First-principles data

| formula | symmetry | system | theory | remark | result |
|---|---|---|---|---|---|
| a (001) superlattice of rock-salt SrO and BaO | - | 3 and 1 cation planes in turn, stress-free | LDA | not checked against measurements | energy relative to 0.75 rock-salt SrO + 0.25 rock-salt BaO 62.7 meV per formula unit |
| the gas-phase reaction InMe2(dmp) + H2O → InMe2(OH) + NMe2Pr | - | dmp: 3-dimethylaminopropyl | transition-state theory on ωB97M-V//PBE0-D3(BJ) | not checked against measurements; the barrier from the reactants' complex may be much higher | base-10 logarithm of the per-molecule reaction rate in s⁻¹ at 200 °C and p(co-reactant) = 100 Pa -6.3; base-10 logarithm of the per-molecule reaction rate in s⁻¹ at 300 °C and p(co-reactant) = 100 Pa -4.8; base-10 logarithm of the per-molecule reaction rate in s⁻¹ at 400 °C and p(co-reactant) = 100 Pa -3.7 |
| gaseous SnHBr⁺ | - | doublet, cation of: bromohydridotin | ωB97X-D3(BJ) | - | ω_harm (mode 1 of 3, numbered by increasing wavenumber) 309 1/cm; ω_harm (mode 2 of 3, numbered by increasing wavenumber) 451 1/cm; ω_harm (mode 3 of 3, numbered by increasing wavenumber) 1695 1/cm |
| Hf/N-terminated HfN(100) with adsorbed CH₃CH₂CH₃ | - | - | rev-vdW-DF2 | this method missed its lab check; the program warned about an electronic state | binding energy to the surface (negative if bound) -0.40 eV; formation energy referenced to gas-phase CH₄ and H₂ 0.94 eV |
| gas-phase oxidative addition Ru(PhEt) + CH3OH → RuH(CH3O)(PhEt) | - | PhEt: ethylbenzene | ωB97M-V//ωB97X-D3(BJ) (ωB97X-V for some structures) | this method missed its lab check on activation energies | transition-state enthalpy relative to the separated reactants at 298 K for the triplet pathway 35.0 kJ mol⁻¹ |
| Ta₃₀Al₄₅N₂₅ with an amorphous structure | - | melt-quenched, atoms at rest | r²SCAN + Kubo-Greenwood on PBEsol geometries | this method missed its lab check on glasses; a learned potential made the glass | electrical resistivity in the T → 0 limit 259 μΩ·cm |
| CH₂OH(ads) → CH₂(ads) + OH(ads) on hexagonal MoSi₂(10-11) (Si termination) | - | - | harmonic transition-state theory on optB88-vdW//rev-vdW-DF2 | the same calculation in rev-vdW-DF2 missed its lab check on barriers | log10(k_rev/s⁻¹) at 300 °C, per site at unit coverages -6.9 |
| RuAl (ruthenium aluminide) | Pm-3m, #221 | W dopant on an Al site (W_Al), rich limits set by the pure elements or spontaneous vacancies, ignoring other compounds | RPBE on r²SCAN geometries | not checked against measurements | W impurity formation energy in the Ru-rich limit, referenced to bulk W -0.95 eV; W impurity formation energy in the Al-rich limit, referenced to bulk W 0.31 eV |
| fcc Cu(111)/TiN(111)/fcc Cu(111) junction with 3 atomic layers of N-terminated rock-salt TiN | - | listed from the bottom up, matched at 13:9:13 surface cells, strained by up to 1%, each crystal's close-packed rows turned from the last one's by 14° then 14°, the two leads aligned | RPBE | the same calculation in r2SCAN missed its lab check; an idealized interface | adhesion strength as work of adhesion, TiN to overlying Cu 2.35 J/m^2 |
| a-HfO₂ with a surface OH coverage of 6.7 per nm² | - | tricarbonyl(trimethylenemethane)ruthenium adsorbed on a full inhibitor layer of trimethoxy(propyl)silane (bound by Si(nPr)(OMe)3 + H* → SiC5H13O2* + CH4O; 2.5 per nm²), less one molecule per cell,, 1.19 nm² cell | transition-state theory on r²SCAN+rVV10 | not checked against measurements; one patch of a glass that a learned potential made; with estimated vibrations | activation energy for molecular desorption from the Arrhenius equation at 250 °C 0.59 eV; log10 of the prefactor of molecular desorption in s⁻¹ at 250 °C 17.6; base-10 logarithm of the rate constant for desorption of the intact molecule in s⁻¹ at 150 °C 10.5; base-10 logarithm of the rate constant for desorption of the intact molecule in s⁻¹ at 250 °C 11.9; base-10 logarithm of the rate constant for desorption of the intact molecule in s⁻¹ at 350 °C 12.8 |
| m-zirconia | - | C interstitial (Cᵢ), charge +4, C1 symmetry, local vibrational mode: the 2nd highest of 4 | r²SCAN | its lab check passed, but had no case like this; the structure may be metastable in r2SCAN | mode frequency (harmonic) 1425 1/cm; ω_harm (¹²C → ¹³C at the defect's C) 1386 1/cm; ω_harm (¹⁶O→¹⁸O, one O at 1.29 Å from defect C) 1413 1/cm |
| CH₂CH* dissociation into CH₂* and CH* on Ru(0001) | - | - | RPBE//rev-vdW-DF2 | - | activation barrier relative to the adsorbed reactant 1.02 eV |
| α-Al2O3 | R-3c | interstitial O, charge +1, spin 1/2, about C1 symmetry, nucleus: Al with 6 O at 1.75 to 1.94 Å, 1.76 Å from the atom with the most spin | r²SCAN on HSE06 geometries | - | aluminum-27 nuclear quadrupole coupling eQV_zz/h -12.4 MHz; spin density integrated over the atom's Voronoi cell -0.006 electrons |
| single gas-phase pair of neutral N and Ti atoms | - | lowest electronic state found, relative to the separate atoms | scalar-relativistic CCSD(T) | not checked against measurements | energy relative to the separated atoms at R = 0.8 Å 62.38 eV; energy relative to the separated atoms at R = 0.9 Å 32.82 eV; energy relative to the separated atoms at R = 1 Å 16.43 eV; energy relative to the separated atoms at R = 1.1 Å 7.014 eV; energy relative to the separated atoms at R = 1.2 Å 1.416 eV; energy relative to the separated atoms at R = 1.3 Å -1.900 eV |
| single Rh adatom at an A-type step on Rh(111) with Ni in every other edge site | - | - | transition-state theory on RPBE with PBEsol's prefactor | the same calculation in r2SCAN+rVV10 missed its lab check on barriers; the slab's magnetism may be an artefact; the added element's arrangement is assumed | Γ_hop per path on the terrace at 25 °C 5.6e+09 s⁻¹; Γ_hop per path on the terrace at 100 °C 1.9e+10 s⁻¹; Γ_hop per path on the terrace at 250 °C 7.7e+10 s⁻¹ |
| Si3N4 | - | recoiling N atom, β-Si3N4 structure, off the threefold axes, bonded to 3 Si, 182-atom cell at 0 K, kicked along [0.21 -0.78 0.57 1], 27° from pointing at a bonded neighbour, on a line that passes 0.8 Å from the Si atom 1.5 Å ahead, one trajectory after a recoil of 24.8 eV | r²SCAN molecular dynamics | - | potential energy relative to the perfect crystal at 2.49 fs 4.88 eV; potential energy relative to the perfect crystal at 3.91 fs 11.14 eV; potential energy relative to the perfect crystal at 5.73 fs 12.30 eV; potential energy relative to the perfect crystal at 7.79 fs 7.87 eV; potential energy relative to the perfect crystal at 11.76 fs 9.61 eV; potential energy relative to the perfect crystal at 17.49 fs 12.73 eV |
| rutile TiO2 | P42/mnm | interstitial Cl | r²SCAN | the guest may have taken a host atom's site | r_min(Cl–Ti), charge state q = +1 2.30 Å; r_min(Cl–Ti), charge state q = -1 2.31 Å |
| gaseous HfOBr2 | - | name: dibromooxohafnium | CCSD(T)//ωB97X-D3(BJ) | not checked against measurements | vertical ionization energy 10.96 eV; first adiabatic ionization energy 10.36 eV; E(neutral) − E(anion) with both at the neutral equilibrium geometry 2.10 eV; adiabatic electron affinity 2.23 eV; anion VDE 2.30 eV |
| reaction SiFI⁺(g) → SiF(g) + I⁺(g) | - | - | ωB97M-V//ωB97X-D3(BJ) | not checked against measurements | fragmentation energy at 0 K 3.93 eV |
| gas-phase dissociative ionization e⁻ + GaMe2(dmp) → GaMe(dmp)⁺ + CH3 + 2 e⁻ | - | dmp: 3-dimethylaminopropyl | ωB97M-V//ωB97X-D3(BJ) | not checked against measurements | thermodynamic threshold (T = 0 K) 8.02 eV |
| HN(CH3)2 adsorbed on Ni-terminated δ-Ni2Si(100) (axes b < a < c) | - | - | rev-vdW-DF2 | this method missed its lab check on binding energies | harmonic Gibbs free energy of adsorption at 10 Pa and 200 °C -0.24 eV; harmonic Gibbs free energy of adsorption at 10 Pa and 300 °C 0.01 eV; harmonic Gibbs free energy of adsorption at 10 Pa and 400 °C 0.26 eV |
| [TiCl₆]²⁻ anion in water | - | octahedral, singlet | B3LYP-D4/C-PCM with no outer waters | - | highest harmonic vibrational frequency 305 1/cm |
| surface reaction ZnCl(ads) + H(ads) → Zn(ads) + HCl(ads) on Cu(111) | - | - | harmonic transition-state theory on rev-vdW-DF2 | this method missed its lab check on barriers | log10 of the forward rate constant in s⁻¹ at 200 °C, per site at unit coverages -1.0; log10 of the forward rate constant in s⁻¹ at 300 °C, per site at unit coverages 1.6; log10 of the forward rate constant in s⁻¹ at 400 °C, per site at unit coverages 3.4; log10(k_rev/s⁻¹) at 300 °C, per site at unit coverages 11.1 |
| H₂O₂ adsorbate on non-crystalline SiO₂ with an areal density of 4.1 Si-CH₃ groups per nm² | - | coverage 0.69 per nm², intact | rev-vdW-DF2//r²SCAN+rVV10 | not checked against measurements; one small patch, and a learned potential made the glass; at best metastable, as a reacted form is lower in r2SCAN+rVV10 | ΔE_ads (negative means binding) -0.47 eV |
| gas-phase dissociative electron attachment e⁻ + ZnH(OiPr) → Zn(OiPr) + H⁻ | - | - | CCSD(T)//ωB97X-D3(BJ) | not checked against measurements | thermodynamic threshold (T = 0 K) 2.73 eV |
| gas-phase dissociation SnMe(NH2)3⁻ → Sn(NH2)3 + CH3⁻ | - | - | ωB97M-V//ωB97X-D3(BJ) | not checked against measurements; the ion is at best metastable | fragmentation energy at 0 K 2.57 eV |
| gaseous MnMe(CO) | - | name: carbonyl(methyl)manganese | ωB97M-V//ωB97X-D3(BJ) | spin-contaminated | Mn 4s contribution to the orbital occupied by the extra electron at the optimized anion geometry 47 %; Mn 3d contribution to the orbital occupied by the extra electron at the optimized anion geometry 43 %; share of the attached electron's orbital in the relaxed anion not accounted for by the isolated atoms' occupied shells 7 %; √⟨r²⟩ of the excess-electron orbital at the anion's equilibrium structure 2.1 Å |
| zircon (ZrSiO₄) | - | In dopant on a Zr site (In_Zr) | HSE06 | - | r_min(In–O), charge state q = +1 2.07 Å; off-centre displacement of the In atom at charge +1 0.26 Å; r_min(In–O), charge state q = -1 2.17 Å; off-centre displacement of the In atom at charge -1 0.00 Å |
| 3-layer stack of BN in Ab Ba Ab stacking | - | sites lettered from the bottom, anions in capitals | r²SCAN+rVV10 | - | interplanar spacing across the van der Waals gap between layers 1 and 2 from the bottom 3.287 Å; interplanar spacing across the van der Waals gap between layers 2 and 3 from the bottom 3.287 Å |
| the gas-phase dissociative electron attachment e⁻ + RuMe2 → RuMe + CH3⁻ | - | - | r²SCAN-D4//ωB97X-D3(BJ) | not checked against measurements | thermodynamic threshold (T = 0 K) 2.43 eV |
| gas-phase dissociation BHMeCl⁺ → BHMe⁺ + Cl | - | - | ωB97M-V//ωB97X-D3(BJ) | not checked against measurements | fragmentation energy at 0 K 1.62 eV |
| adsorbed CH₃C on the (321) surface of molybdenum | - | 1.11 nm² cell | rev-vdW-DF2 | - | ΔEf per adsorbate at 9.9 nm^-2 vs. CH₄(g) and H₂(g), mean 1.33 eV; ΔEf per adsorbate at 10.8 nm^-2 vs. CH₄(g) and H₂(g), mean 1.49 eV |